DFT results

According to GGA-PBEsol, the Ag vacancy at the 1/2⟨110⟩ edge dislocation in cubic silver (Ag) in Fm-3m (b = 1/2⟨110⟩, line direction ⟨112⟩, slip plane (111), defect spacing of 9.9 Å along the line) (remark: the same calculation in r2SCAN missed its lab check) has a binding energy to the dislocation (positive if they attract) of 0.27 eV. According to rev-vdW-DF2//r2SCAN+rVV10, originally adsorbate-free amorphous Al2O3 following oxygen-to-chlorine exchange (7.2 O removed per nm², 2 Cl added per O removed) (1.11 nm² surface cell) (remark: a rebuilt layer, which a real surface needn't reach; one patch of a glass that a learned potential made) has a shift of the vacuum level from the unmodified surface (against the potential deep in the slab) of 1.72 eV. According to RPBE//r2SCAN+rVV10, the etch step (*Ge)2Si(OH)2 + H2O(g) → (*Ge)Si(OH)3 + *GeH (H2O breaking the Si-Ge back bond; once the site has reacted with 1 H2O) on Si0.5Ge0.5(100)-(2×1):H (one H per dimer atom) (cleavage of the 2.38 Å bond of the Si initially coordinated by O at 1.64 and 1.65 Å and Ge at 2.38 and 2.39 Å, cell area 1.22 nm²) (remark: not checked against measurements; one random arrangement of the alloy) has an adsorption energy before reaction (negative if bound) of -0.21 eV and a reaction energy (from the separated reactants to the product) of -0.23 eV. According to r2SCAN+rVV10, TiO2 (anatase, 8 f.u.) with Ga on 1 of the Ti sites and 1 Li in interstitial positions (lowest-energy configuration found, zero stress, space group P222) (remark: not checked against measurements) has an effective coordination number of Ga of 6, a largest displacement of Ga from its ideal site of 0.00 Å, a largest displacement of O from its ideal site of 0.06 Å, a mean bond length of Li of 1.888 Å, a shortest bond of Li of 1.887 Å and an effective coordination number of Li of 4. According to r2SCAN+rVV10, Ta(NtBu)(NEt2)3 adsorbed on Ru(0001), with a quarter layer of O in hcp hollows (2×2) (adsorbed without dissociation, 0.57/nm²) has a shortest bond from adsorbate Ta to surface O of 2.37 Å, a shortest bond from adsorbate H to surface Ru of 1.84 Å, a largest change in C-H bond length on adsorption of 0.100 Å, a largest change in C-N bond length on adsorption of -0.066 Å and a largest change in Ta-N bond length on adsorption of 0.048 Å. At the r2SCAN+rVV10 on rev-vdW-DF2 geometries level, an ordered monolayer of the aminosilane C15H35NSi (O-H* + R-SiMe2(NMe2) → O-SiMe2R* + HNMe2, R = undecyl) on hydroxylated (0001) surface of α-quartz SiO2 (geminal silanols, 9.7 OH/nm²) (Γ = 3.25 molecules nm⁻², 2/cell) (remark: not checked against measurements) shows a reaction energy per molecule (from the uncoated surface and the gas, negative if favourable) of -0.93 eV. According to HSE06 ΔSCF on r2SCAN+rVV10 geometries, a surface O atom (bonded to 3 Zr, and to Hf of the adsorbate; 1.1 Å below the adsorbate-free surface's top heavy atom) beside the adsorbed product of the step O-H* + HfCl4 → O-HfCl3* + HCl on hydroxylated monoclinic ZrO2(-111) surface (4.5 bridging OH/nm²) (coverage 0.75 × 10¹⁴ cm⁻²) (remark: its lab check passed, but had no case like this; the product may have lower forms) has a core-level O 1s binding energy (from the vacuum level of the adsorbate-free surface, calibrated to one measured line) of 534.48 eV and a core-level O 1s binding-energy shift (relative to the substrate's own line) of -0.16 eV. According to scalar-relativistic r2SCAN, the nitrogen–barium neutral-atom pair in isolation (lowest electronic state found, interaction energy divided by the bare nuclear Coulomb repulsion) (remark: not checked against measurements) has a screening function (0.2 Å apart) of 0.254, a screening function (0.25 Å apart) of 0.196, a screening function (0.3 Å apart) of 0.155, a screening function (0.35 Å apart) of 0.126, a screening function (0.4 Å apart) of 0.103 and a screening function (0.45 Å apart) of 0.0847. According to r²SCAN, substitutional S on the Si site at the CoSi2(111)/3C-SiC(111) coincidence interface (both sides Si-terminated) (solute coverage 1 atom per 1.10 nm², 9:13 coincidence cell, 13.9° rotation, SiC strained 1.5% and 1.5%) (remark: not checked against measurements; an idealized interface, with no sites tried inside the SiC) has a free-surface segregation energy from a substitutional site in bulk CoSi2 (negative if bound) (solute on the CoSi2 fracture surface) of -2.07 eV. At the r2SCAN+rVV10 level, zinc blende GaN with Er on 33.3% of the cation sites (stress-free, one quasi-random Ga32Er16N48 cell) (remark: not checked against measurements) shows an energy relative to the wurtzite phase of 68.4 meV per formula unit. According to r2SCAN+rVV10, MeSH adsorbed on bare Cu(111) (adsorbed without dissociation, 1.14/nm²) has a deformation energy of the surface of 0.05 eV, a deformation energy of the adsorbate of 0.01 eV, an interaction energy of the deformed adsorbate and surface of -0.92 eV, a nonlocal dispersion term of the adsorption energy of -0.28 eV, a zero-point energy change on adsorption of 0.03 eV and a highest harmonic wavenumber of the adsorbate of 3139 cm-1. According to RPBE//r2SCAN+rVV10, the reaction Co(CH3CN)* + CH3CN(g) → Co(CH3CN)2* at a top Co atom (originally bonded to 5 Cl) on CoCl2(10-14) slab (1.49 nm² surface cell) (remark: not checked against measurements) has a reaction energy of the ligand's uptake of 0.08 eV. According to optB88-vdW//r2SCAN+rVV10, the reaction O-H* + MoCl5 → O-MoCl4* + HCl on H/O/TiN(111) with a full O layer on the next-layer N sites and an H:O ratio of 1:3, H sitting on O (0.93 nm² supercell) (remark: r2SCAN+rVV10 missed its lab check on barriers; includes a rearrangement of the surface; the saddle may be that of another motion) has an activation barrier (from the adsorbed state) of 0.96 eV. According to r2SCAN+rVV10, polar orthorhombic (Pca21) HfO2 with Al on 6.25% of the cation sites and compensating vacancies on 1.56% of the O sites ((001) film at -2% biaxial strain, one quasi-random Hf30Al2O63 cell, uniform polarization reversal through the tetragonal structure) has a volume per cation site (at the transition state) of 32.00 Å³ and a calculated band gap (at the transition state) of 4.43 eV. According to r2SCAN ΔSCF on r2SCAN+rVV10 geometries, an O atom (bonded to 2 H, and to Ru of the surface) of intact adsorbed H2O on clean RuAl(110) (coverage 1.00 × 10¹⁴ cm⁻²) (remark: its lab check passed, but had no case like this) has a core-level O 1s binding energy (from the Fermi level, calibrated to one measured line) of 533.57 eV. According to HSE06 on r2SCAN+rVV10 geometries, an antiparallel bilayer of GaSe-type AlS on H-MoTe2 in AbA CbbC stacking (stacking listed bottom to top, anions in uppercase, layers strained to a common in-plane lattice constant) (remark: not checked against measurements) has a calculated band gap of 1.18 eV. At the r2SCAN-D4//ωB97X-D3(BJ) level, the gas-phase EI fragmentation pathway InH2(NH3) + e⁻ → InH(NH3) + H⁺ + 2e⁻ (remark: not checked against measurements) shows a thermochemical threshold energy at 0 K of 15.37 eV. At the HSE06 level, polar orthorhombic ZrO2 (space group 29) with a cation-site Ce fraction of 3.12% (zero stress, one Zr31CeO64 special quasirandom structure (SQS)) (remark: not checked against measurements) shows a lattice constant a of 5.277 Å, a lattice constant b of 5.070 Å and a lattice constant c of 5.096 Å. According to rev-vdW-DF2, Zn(C2H5)F/Mo(110) (remark: some starts fell apart, so it may be short-lived) has a shortest bond from adsorbate Zn to surface Mo of 2.62 Å, a shortest bond from adsorbate C to surface Mo of 2.41 Å, a shortest bond from adsorbate H to surface Mo of 2.12 Å, a shortest bond from adsorbate F to surface Mo of 2.03 Å, a Zn-C bond length within the adsorbate of 2.27 Å and a longest C-H bond length within the adsorbate of 1.14 Å. At the optB88-vdW level, CO on bare C54-phase TiSi2(001) (adsorbed without dissociation, 0.64/nm²) (remark: not checked against measurements; the thin slab distorts; the surface is metastable, as it has a lower form) shows an adsorption energy (negative if bound) of -1.89 eV. According to ωB97M-V//ωB97X-D3(BJ), the gas-phase dissociation WO2Cl → WO2 + Cl (remark: not checked against measurements; spin-contaminated) has a bond dissociation energy at 0 K of 4.85 eV. According to HSE06 on r2SCAN geometries, an H atom (of a hydroxyl; nearest O at 0.989 and 1.84 Å; its O has In at 2.23 Å (which has 6 O), In at 2.25 Å (6 O), In at 2.36 Å (6 O)) at interstitial H (charge +1; as a hydroxyl; nearest metals In at 2.6 Å, In at 2.7 Å, In at 2.8 Å, In at 2.9 Å and In at 3.0 Å) in amorphous In-Ga oxide (In:Ga = 3:1) (remark: such values missed their lab check, which had only other elements; a learned potential made the glass; includes a lasting rearrangement of the glass) has a quadrupole coupling C_Q of ²H of 0.223 MHz and a field-gradient asymmetry η of 0.03. At the ωB97X-D3(BJ) level, gaseous ScBr2(NH2) (name: amidodibromoscandium) shows a Hirshfeld charge on the Sc atom of 0.66 e, a Hirshfeld charge on each Br atom of -0.24 e and a Hirshfeld charge on the amido ligand of -0.17 e. According to DD-r2SCAN, a vacancy of N in BN in F-43m (in its lowest form at each charge) (remark: not checked against measurements) has a transition level above valence band (+1/0) of 5.03 eV, a pressure coefficient of the transition level's height above the valence band (+1/0) of -3 meV/GPa and a pressure coefficient of the transition level's depth below the conduction band (+1/0) of 6 meV/GPa.